{"formula": "gas-phase dissociative electron attachment e⁻ + TeMe(SH) → Te(SH)⁻ + CH3", "xc": "PBE0-D3(BJ)//ωB97X-D3(BJ)", "remark": "not checked against measurements", "0 K thermochemical limit for the reaction [eV]": 0.20}
{"formula": "MoSi2", "case": "(210) surface, C11b structure, unreconstructed, vicinal to (110)", "xc": "GGA-PBEsol", "remark": "not checked against measurements", "workfunction [eV]": 4.64}